First-principles data

Task: estimate the HLE17 result for HfZr2S2Se4 in P3m1.
Answer: calculated minimum direct energy gap 1.119 eV

Q: What does HSE12 give for diindium tritelluride in Cmc21 (under biaxial strain of +1% in the (001) plane, other dimensions fixed)?
A: The calculated minimum direct energy gap is 1.217 eV.
In the lab, unstrained In2Te3 (F-43m) shows a smallest direct gap of 1.14 eV (298 K).